Simulation summary

With r²SCAN+rVV10, we obtain for LiMn₂O₄ (lithium manganate) in #74 a magnetic moment of 0.0 μB/atom.

With DFT (PBE), we obtain for FLuS in #194 a magnetic moment of 0.0 μB/atom.

With DFT (r2SCAN), we obtain for GeO₄Th₃ in #166 a magnetic moment of 0.0 μB/atom.

With r²SCAN+rVV10, we obtain for RuVF₆ (ruthenium vanadium fluoride) in #148 a magnetic moment of 0.1 μB/atom.

Calculations on δ-GaSe in P63mc with HSE06+D3 yield a magnetic moment of 0.0 μB/atom.

Calculations on As₂Li₈O₉ in #2 with DFT (r2SCAN) yield a magnetic moment of 0.0 μB/atom.

Calculations on MgOs2P2 in I4/mmm with DFT (r2SCAN) yield a magnetic moment of 0.0 μB/atom.

With DFT (r2SCAN), we obtain for LiLaTa₂O₇ (lithium lanthanum tantalum oxide) in #119 a magnetic moment of 0.0 μB/atom.

Calculations on Cs₃InCl₆ (cesium indium chloride) in #14 with r²SCAN+rVV10 yield a magnetic moment of 0.0 μB/atom.

With r²SCAN+rVV10, we obtain for Cl₆SiTl₂ in #164 a magnetic moment of 0.0 μB/atom.

Calculations on Cu2MgZrO4 in I-4m2 with r²SCANh yield a magnetic moment of 0.0 μB/atom.

With r²SCAN+rVV10, we obtain for BaCu₆As₂ (barium copper arsenide) in #123 a magnetic moment of 0.0 μB/atom.

Calculations on Li2Ni2TeO6 in Cm with hybrid DFT (HSE06) yield a magnetic moment of 0.0 μB/atom.

With r²SCAN+D4, we obtain for ScAsO3 in R3m a magnetic moment of 0.0 μB/atom.

With DFT (r2SCAN), we obtain for GaN₄PZn₂ in #82 a magnetic moment of 0.0 μB/atom.

With DFT (r2SCAN), we obtain for Ba2LaNbO6 in R-3 a magnetic moment of 0.0 μB/atom.

Calculations on Hf₃TaC₄ (hafnium tantalum carbide) in #166 with DFT (r2SCAN) yield a magnetic moment of 0.0 μB/atom.

With HSEsol, we obtain for NaAlTe2 in I-42d a magnetic moment of 0.0 μB/atom.

With DFT (PBE), we obtain for the Sc-Co-Sn compound Sc₆CoSn₂ in #189 a magnetic moment of 0.0 μB/atom.

Calculations on Ca₂ZnN₂ (calcium zinc nitride) in #139 with hybrid DFT (HSE06) yield a magnetic moment of 0.0 μB/atom.

Calculations on β-tungsten monoboride in #63 with DFT (PBE) yield a magnetic moment of 0.0 μB/atom.

Calculations on CrReO₄ (chromium rhenium oxide) in #12 with DFT (PBE) yield a magnetic moment of 0.0 μB/atom.

With DFT (r2SCAN), we obtain for Rb6Fe2O5 in Cm a magnetic moment of 0.0 μB/atom.

Calculations on BeCsFS in #187 with hybrid DFT (HSE06) yield a magnetic moment of 0.0 μB/atom.